Formula & System & Functional & Remark & Result \\
\hline
a-AlN & one H2 molecule, lowest-energy site in one cell, centered 2.36 Å from the nearest atom of the pristine glass, shortest contact H–N 2.20 Å & rev-vdW-DF2 on r2SCAN+rVV10 geometries & not checked against measurements; a learned potential made the glass; for the intact gas, which may also react with the glass & dissolution energy (referenced to the free gas, negative if favorable) 0.66 eV \\
interstitial Ca atom in amorphous hydrogenated silicon nitride, a-SiN:H, containing 20 at.% H & net charge 0, mean of per-cell minimum-energy sites & PBEsol on r2SCAN geometries & not checked against measurements; the glass is a bond-switching model; the guest binds to a flaw of the glass in some cells & solution energy referenced to bulk Ca -2.14 eV; solution energy relative to an isolated Ca atom -4.25 eV \\
an extra Li atom in organosilicate glass (SiCOH) with one methyl group to three Si & charge +1, Fermi level at mid-gap, mean over cells' lowest sites & HSE06 on r2SCAN geometries & not checked against measurements; the glass is a bond-switching model & solution energy relative to an isolated Li atom -3.25 eV \\
borosilicate glass with four B for every 15 Si, containing one interstitial Cu atom & defect charge -1, E$_F$ at mid-gap, mean over cells (lowest-energy site in each) & PBEsol on r2SCAN geometries & not checked against measurements; the glass is a bond-switching model & solution energy referenced to bulk Cu 4.70 eV; solution energy relative to an isolated Cu atom 0.62 eV \\